orthorhombic lithium hydrazinium fluoroberyllate (LiBeN2H5F4) (Pna21, No. 33)
functional: r2SCAN
average Li Bader charge: 0.91 e
average Be Bader charge: 1.78 e
average N Bader charge: -0.78 e
average H Bader charge: 0.49 e
average F Bader charge: -0.89 e

cubic Cr4Al13Ge4 (F-43m, No. 216)
functional: r2SCAN
average Cr Bader charge: -1.49 e
average Al Bader charge: 0.92 e
average Ge Bader charge: -1.50 e

monoclinic Bi2MgMnO6 (P21/c, No. 14)
functional: r2SCAN+U
average Bi Bader charge: 1.97 e
average Mg Bader charge: 1.76 e
average Mn Bader charge: 2.00 e
average O Bader charge: -1.28 e

BaAuZn (P-6m2)
functional: r2SCAN
average Ba Bader charge: 1.26 e
average Au Bader charge: -1.16 e
average Zn Bader charge: -0.10 e

monoclinic germanium dioxide (P21/c, No. 14)
functional: r2SCAN
average Ge Bader charge: 2.59 e
average O Bader charge: -1.30 e

tetragonal HgGaAlTe4 (I-4, No. 82)
functional: r2SCAN+rVV10
average Hg Bader charge: 0.15 e
average Ga Bader charge: 0.70 e
average Al Bader charge: 1.98 e
average Te Bader charge: -0.71 e

CrMnP2 (Pmc21)
functional: r2SCAN
average Cr Bader charge: 1.01 e
average Mn Bader charge: 0.87 e
average P Bader charge: -0.94 e

tetragonal TiNi15Sb4 (P4/mmm, No. 123)
functional: r2SCAN
average Ti Bader charge: 1.46 e
average Ni Bader charge: -0.18 e
average Sb Bader charge: 0.30 e

monoclinic Rb2TiTeSeS (C2/m, No. 12)
functional: r2SCAN+rVV10
average Rb Bader charge: 0.82 e
average Ti Bader charge: 1.66 e
average Te Bader charge: -1.05 e
average Se Bader charge: -1.09 e
average S Bader charge: -1.15 e

rhombohedral Sc4Mg3In (R-3m, No. 166)
functional: r2SCAN
average Sc Bader charge: 1.08 e
average Mg Bader charge: -0.49 e
average In Bader charge: -2.84 e

tetragonal Ti2MoP2 (P4/mbm, No. 127)
functional: r2SCAN
average Ti Bader charge: 1.38 e
average Mo Bader charge: 0.08 e
average P Bader charge: -1.42 e

cubic Bi3Pt3O11 (Pn-3, No. 201)
functional: r2SCAN
average Bi Bader charge: 2.03 e
average Pt Bader charge: 1.68 e
average O Bader charge: -1.01 e

triclinic K2BiAuCl6 (P1, No. 1)
functional: r2SCAN+rVV10
average K Bader charge: 0.87 e
average Bi Bader charge: 1.72 e
average Au Bader charge: 0.33 e
average Cl Bader charge: -0.63 e

C8H18N2NiP2S2 (P21/c)
functional: r2SCAN+rVV10
average N Bader charge: -1.43 e
average H Bader charge: 0.06 e
average Ni Bader charge: 0.71 e
average C Bader charge: -0.39 e
average P Bader charge: 1.94 e
average S Bader charge: 0.18 e

rhombohedral La11Mn3C18 (R-3, No. 148)
functional: r2SCAN
average La Bader charge: 1.66 e
average Mn Bader charge: 0.37 e
average C Bader charge: -1.07 e

monoclinic Lu2O2ICl (C2/m, No. 12)
functional: r2SCAN+rVV10
average Lu Bader charge: 2.14 e
average O Bader charge: -1.42 e
average I Bader charge: -0.69 e
average Cl Bader charge: -0.76 e